DFT results

- Sr2Pt5Ge4 (Fmmm, orthorhombic): r²SCAN interband contribution to ε2 at 0.5 eV 64, interband contribution to ε2 at 0.75 eV 39, interband contribution to ε2 at 1 eV 26, interband contribution to ε2 at 1.25 eV 23, interband contribution to ε2 at 1.5 eV 17, interband contribution to ε2 at 2 eV 12
- Co3Ru (P63/mmc, hexagonal): r²SCAN interband contribution to ε2 at 0.5 eV 101, interband contribution to ε2 at 0.75 eV 55, interband contribution to ε2 at 1 eV 44, interband contribution to ε2 at 1.25 eV 42, interband contribution to ε2 at 1.5 eV 45, interband contribution to ε2 at 2 eV 33
- C54 TiGe2 (Fddd): r²SCAN interband contribution to ε2 at 0.5 eV 34, interband contribution to ε2 at 0.75 eV 44, interband contribution to ε2 at 1 eV 29, interband contribution to ε2 at 1.25 eV 28, interband contribution to ε2 at 1.5 eV 27, interband contribution to ε2 at 2 eV 21
- La5Y3As8 (R-3m, rhombohedral): r²SCAN+rVV10 interband contribution to ε2 at 0.5 eV 3.7, interband contribution to ε2 at 0.75 eV 9.2, interband contribution to ε2 at 1 eV 9.8, interband contribution to ε2 at 1.25 eV 9.4, interband contribution to ε2 at 1.5 eV 9.5, interband contribution to ε2 at 2 eV 8.9
- Hf2PdCu3 (P4mm, tetragonal): r²SCAN interband contribution to ε2 at 0.5 eV 37, interband contribution to ε2 at 0.75 eV 23, interband contribution to ε2 at 1 eV 22, interband contribution to ε2 at 1.25 eV 15, interband contribution to ε2 at 1.5 eV 17, interband contribution to ε2 at 2 eV 18
- Nb3Zn3N (Fd-3m, cubic): r²SCAN interband contribution to ε2 at 3 eV 17, interband contribution to ε2 at 5 eV 9.4
- Ni6AlB3 (Cmc21, orthorhombic): r²SCAN interband contribution to ε2 at 0.5 eV 77, interband contribution to ε2 at 0.75 eV 40, interband contribution to ε2 at 1 eV 29, interband contribution to ε2 at 1.25 eV 28, interband contribution to ε2 at 1.5 eV 25, interband contribution to ε2 at 2 eV 18
- Ti2Mn2Sn (Cmmm, orthorhombic): r²SCAN interband contribution to ε2 at 0.5 eV 59, interband contribution to ε2 at 0.75 eV 48, interband contribution to ε2 at 1 eV 35, interband contribution to ε2 at 1.25 eV 30, interband contribution to ε2 at 1.5 eV 21, interband contribution to ε2 at 2 eV 17
- Pd8GaBi2 (C2/m, monoclinic): r²SCAN interband contribution to ε2 at 3 eV 11, interband contribution to ε2 at 5 eV 6.5
- TaGa2Al (I4/mmm): r²SCAN interband contribution to ε2 at 3 eV 34, interband contribution to ε2 at 5 eV 19
- tetragonal YbC2: r²SCAN interband contribution to ε2 at 0.5 eV 17, interband contribution to ε2 at 0.75 eV 15, interband contribution to ε2 at 1 eV 17, interband contribution to ε2 at 1.25 eV 16, interband contribution to ε2 at 1.5 eV 8.9, interband contribution to ε2 at 2 eV 4.4
- LaSc2Ir9 (R-3m, rhombohedral): r²SCAN interband contribution to ε2 at 0.5 eV 112, interband contribution to ε2 at 0.75 eV 68, interband contribution to ε2 at 1 eV 63, interband contribution to ε2 at 1.25 eV 57, interband contribution to ε2 at 1.5 eV 46, interband contribution to ε2 at 2 eV 33